DFT results

## Ti2Si3C5 [R3m]
WC results
calculated largest gap near EF: 1.146 eV
calculated HOMO-LUMO energy gap ΔEHL: 1.146 eV

## Mg2SnSiN4 [I-4], neutral Si-on-Mg antisite (site 2 of 2), 40-atom cell, from the pure elements
PBEsol results
defect formation energy: 2.23 eV

## potassium hexaiodorhenate [Fm-3m, No. 225]
r2SCAN results
maximum atom-resolved spin moment: 2.538 μB

## W3MoS3Se5 [P3m1], neutral Se vacancy (site 5 of 5), 36-atom cell, from the pure elements
PBEsol results
remark: doubtful: it includes the strain energy of another functional's geometry
defect formation energy: 2.90 eV

## Hf2Se6Ti [R-3, No. 148], 2D slab, layer count 2
LDA results
calculated VBM–CBM gap: 0.00 eV

## CsI9Rb2Sn3 [P-3m1, No. 164]
PBE results
volume per atom: 49.2 Å^3/atom

## Pb3SSeTe [I4mm, No. 107], (110) facet, d_slab = 9.3 Å
LDA results
valence band maximum below the vacuum level: 4.66 eV

## NbW2MoS8 [Pmm2]
GFN1-xTB (tight binding) results
density of states within about 0.4 eV of the Fermi energy: 0.298 states/eV per atom

## periclase (magnesium oxide), (110) facet, d_slab = 19.3 Å
r2SCAN+D4 results
calculated VBM–CBM gap: 2.74 eV
observed: bulk MgO (Fm-3m): band gap = 7.7 eV (direct, optical)

## AlGa5As6 [Cm]
PBE0 results
calculated largest gap near EF: 2.034 eV
calculated HOMO-LUMO energy gap ΔEHL: 2.034 eV

## TiGaSb [Fdd2], (100) surface, 6.6 Å film
rev-vdW-DF2 results
electron work function: 4.32 eV

## HfS6TiZr [R3, No. 146]
PET-MAD-S 1.6+D3(BJ) (machine-learned potential) results
shear modulus (VRH average): 26.16 GPa
Hill Young's modulus EH: 64.58 GPa
second-order elastic constant C11: 141.1 GPa
second-order elastic constant C12: 27.78 GPa
second-order elastic constant C13: 11.58 GPa
second-order elastic constant C33: 43.06 GPa

## CGeNbSi [P3m1, No. 156], (11-20) facet, d_slab = 7.3 Å
PBE results
calculated VBM–CBM gap: 0.00 eV

## 1T-tantalum disulfide [P-3m1, No. 164], 2D slab, layer count 3
WC results
calculated VBM–CBM gap: 0.00 eV

## Mo4W3 [C2/m, No. 12]
MACE-MPA-0 (machine-learned potential) results
bulk elastic modulus: 335 GPa

## LuNi2B2C [I4/mmm]
PBEsol results
density of states within about 0.2 eV of the Fermi energy: 0.486 states/eV per atom

## Al4AsP2Sb [Cm, No. 8], (010) facet, d_slab = 6.1 Å
HSE06@PBE results
remark: doubtful: the step to a band edge, which was taken from another method's bands, may not hold here
calculated VBM–CBM gap: 0.84 eV

## CrMoSi2 [P21, No. 4], (001) facet, d_slab = 4.7 Å
RPBE results
remark: doubtful
electron work function: 3.82 eV

## Mg3Zn2O5 [I4/mmm]
r2SCAN results
calculated largest gap near EF: 2.912 eV
calculated HOMO-LUMO energy gap ΔEHL: 2.912 eV

## NbSe8TaW2 [Pmm2, No. 25], As_Se center (site 3 of 4), 1 out of 16
PBE results
remark: doubtful: it includes the strain energy of another functional's geometry
substitution energy E_sub: 1.69 eV

## CMo2NTi2 [I-4m2, No. 119]
PBEsol results
density of states within about 0.2 eV of the Fermi energy: 0.795 states/eV per atom

## Hf2S4SeTe3Zr2, 2D slab
PBEsol results
E_mix (reference: HfZrS2Se2 and HfZrS2Te2 sheets of the same type): 3.247 meV atom⁻¹

## AgLaPb5 [P4/mmm, No. 123], Zr_La center, 1 out of 4
PBEsol results
density of states within about 0.4 eV of the Fermi energy: 0.560 states/eV per atom

## AlN2Sc [P3m1, No. 156], (11-20) facet, d_slab = 8.3 Å
revPBE results
E_vac − E_CBM: 1.59 eV

## Hf2ZrSnO8 [Immm]
LAK results
CBM effective mass: 0.64 m_0

## CuPt-ordered InGaP2 [R3m], (11-20) surface, 4.0 Å film
PBE results
E_vac − E_CBM: 3.66 eV

## Cu2O3Sr [Pmmn, No. 59], (100) facet, d_slab = 7.9 Å
PBE+D3 results
remark: doubtful: it includes the strain energy of another functional's geometry
surface energy σ: 0.98 J m-2

## Bi2InSbS6 [Cm]
PET-OMat-S+D3(BJ) (machine-learned potential) results
bulk elastic modulus: 30 GPa

## silver tin diselenide [R-3m, No. 166], S_Se center, 1 out of 14
PBE results
density of states within about 0.4 eV of the Fermi energy: 0.282 states/eV per atom

## P4Sr3 [Fdd2, No. 43], (010) facet, d_slab = 4.3 Å
HSE06 results
valence band maximum below the vacuum level: 3.56 eV

## C3Ge2Si [Cm, No. 8], neutral V_C center (site 1 of 3), 36-site supercell
LDA results
calculated HOMO-LUMO energy gap ΔEHL: 0.000 eV

## Al2BIn2P5 [Cm, No. 8], (010) facet, d_slab = 7.7 Å
PET-OMat-S (machine-learned potential) results
surface energy σ: 0.60 J m-2